Simulation summary

Calculations on MnF3 (C2/c) (spins up-up-down-down) with WC yield a magnetization M of 0.00 μB per atom.
With rev-vdW-DF2, we obtain for Ni₂Ag₃ (Immm) (lattice parameters set to Ni₂Cu₃ values) a D(E) averaged from about 0.2 eV below to about 0.2 eV above EF of 0.775 states/eV per atom.
With HSE06, we obtain for MgCdZn4S6 (Cm) an atomic volume of 21.3 Å3/atom.
Calculations on Be3Zn3Se4Te2 (P3m1) with M06 yield a calculated band-gap energy of 2.71 eV.
With WC, we obtain for PdCu2Si (I-4m2) (remark: doubtful) an average Fermi velocity of 7.520 10⁵ m/s.
With SevenNet-0 (machine-learned potential), we obtain for InAlSbAs (P3m1) a G_Hill of 17.14 GPa, an isotropic Young's modulus in the Voigt–Reuss–Hill (VRH) scheme of 45.96 GPa, an elastic tensor component C11 of 68.05 GPa, an elastic tensor component C12 of 36.91 GPa, an elastic tensor component C13 of 35.04 GPa and an elastic tensor component C33 of 85.64 GPa.
With HSE06, we obtain for Gd2AgZn (P4/mmm) (-2% biaxial strain in the (001) plane) an atomic volume of 23.9 Å3/atom.
With r2SCAN, we obtain for MnCu₃ (Pm3̄m) (remark: not the ground state) an elastic tensor component C12 of 118.0 GPa, an elastic tensor component C44 of 79.73 GPa, a maximum local spin moment of 4.006 Bohr magnetons, an isotropic Poisson ratio (VRH) of 0.344, a polycrystalline longitudinal sound velocity of 4.846 km s⁻¹ and a transverse sound velocity vt of the polycrystalline aggregate of 2.366 km s⁻¹.
With AM05, we obtain for Fe₃C (R3̄c) (parallel spin alignment) a magnetization M of 1.27 μB per atom. As measured, Fe3C (cementite, Pnma) has a saturation moment per atom of 1.2 μB (291 K, average per Fe atom at 18 C).
With PBEsol, we obtain for PbCl₂F (I4/mmm) a calculated min. direct gap of 1.024 eV.
Calculations on Ba₃Mo₂O₉ (R3̄m) with PBEsol yield a formation energy of -2.68 eV per atom.
Calculations on Cd₃Ag₂Zn₂P₄ (P3̄m1) with r2SCAN yield an atomic volume of 19.2 Å3/atom.